Computed values

Task: estimate the LAK on r2SCAN geometries result for a Zn atom (bonded to 5 O; 2.56 Å from the defect) at interstitial H (charge +1; as a hydroxyl; nearest metals Ga at 2.4 Å, Zn at 2.6 Å, Zn at 2.6 Å, Ga at 2.6 Å and Zn at 2.7 Å) in amorphous Ga-Zn oxide (Ga:Zn = 1:1) (remark: such values missed their lab check; a learned potential made the glass).
Answer: zinc-67 quadrupolar coupling C_Q -36.9 MHz

Q: What does HSE06 on r2SCAN geometries give for a Zn atom (bonded to 4 O at 1.92 to 2.07 Å) (the higher in coupling of 2 such) in a-Ga-Zn-O (cation ratio Ga:Zn = 1:5) (melt-quench model no. 5, without defects) (remark: such values missed their lab check; a learned potential made the glass)?
A: The zinc-67 quadrupolar coupling C_Q is 32.5 MHz.

Task: estimate the r2SCAN result for a Zn atom (bonded to 4 O; 3.28 Å from the defect) at an O vacancy holding one H (charge +1; as H on metal; the missing O was bonded to 1 Ga and 3 Zn; nearest metals Zn at 1.8 Å, Zn at 1.8 Å, Zn at 2.7 Å, Zn at 2.9 Å and Ga at 2.9 Å) in amorphous In-Ga-Zn oxide (In:Ga:Zn = 1:3:6) (remark: such values missed their lab check; a learned potential made the glass; includes a lasting rearrangement of the glass).
Answer: zinc-67 quadrupolar coupling C_Q 15.6 MHz and asymmetry parameter η of the electric field gradient tensor 0.51

Q: What does LAK on r2SCAN geometries give for a Zn atom (neighbours O at 1.89 and 1.89 Å; H at 1.60 Å; nearest metal Zn at 2.81 Å; 1.6 Å from the defect) at an O vacancy holding two H (charge 0; as two H on metals; the missing O was bonded to 2 In and 2 Zn; nearest metals Zn at 1.9 Å, In at 2.2 Å, In at 2.5 Å, Zn at 2.7 Å and Zn at 3.6 Å) in a-In-Zn-O (cation ratio In:Zn = 1:5) (remark: such values missed their lab check; a learned potential made the glass)?
A: The zinc-67 quadrupolar coupling C_Q is 55.5 MHz and the asymmetry parameter η of the electric field gradient tensor is 0.27.

Q: What does LAK on r2SCAN geometries give for a Zn atom (neighbours O at 1.91, 1.94, 1.98 and 2.15 Å; nearest metal Zn at 2.89 Å; 2.56 Å from the defect) at interstitial H (charge +1; as a hydroxyl; nearest metals Ga at 2.3 Å, Zn at 2.6 Å, Zn at 2.6 Å, Ga at 3.1 Å and Zn at 3.1 Å) in amorphous Ga-Zn oxide (Ga:Zn = 2:1) (remark: such values missed their lab check; a learned potential made the glass)?
A: The zinc-67 quadrupolar coupling C_Q is 29.9 MHz and the asymmetry parameter η of the electric field gradient tensor is 0.29.

Task: estimate the HSE06 on r2SCAN geometries result for a Zn atom (bonded to 4 O; 3.30 Å from the defect) at interstitial H (charge -1; as a hydroxyl; nearest metals Zn at 2.3 Å, Zn at 2.4 Å, Zn at 2.4 Å, Zn at 2.7 Å and Ga at 2.9 Å) in a-Ga-Zn-O (cation ratio Ga:Zn = 1:2) (remark: such values missed their lab check; a learned potential made the glass; it may ionize in a larger cell; metals trap two of the electrons, and in HSE06 such forms are almost never as stable as charge +1; includes a lasting rearrangement of the glass).
Answer: zinc-67 quadrupolar coupling C_Q 24.6 MHz

Q: What does r2SCAN give for a Zn atom (bonded to 3 O and 1 H; to 5 O without the defect; 1.73 Å from the defect) at an O vacancy holding one H (charge -1; as H on metal; the missing O was bonded to 4 Zn; nearest metals Zn at 1.7 Å, Zn at 1.7 Å, Zn at 1.9 Å, Zn at 2.3 Å and Zn at 3.2 Å) in a-In-Zn-O (cation ratio In:Zn = 1:2) (remark: such values missed their lab check; a learned potential made the glass; it may ionize in a larger cell; metals trap two of the electrons, and in HSE06 such forms are almost never as stable as charge +1; the sign means little, as η is near 1)?
A: The zinc-67 quadrupolar coupling C_Q is -16.2 MHz and the asymmetry parameter η of the electric field gradient tensor is 0.94.

Task: estimate the LAK on r2SCAN geometries result for a Zn atom (bonded to 4 O; 3.60 Å from the defect) at interstitial H (charge +1; as a hydroxyl; nearest metals Ga at 2.6 Å, In at 2.7 Å, In at 2.8 Å, In at 2.9 Å and Zn at 3.3 Å) in amorphous In-Ga-Zn oxide (In:Ga:Zn = 5:1:6) (remark: such values missed their lab check; a learned potential made the glass).
Answer: zinc-67 quadrupolar coupling C_Q -24.9 MHz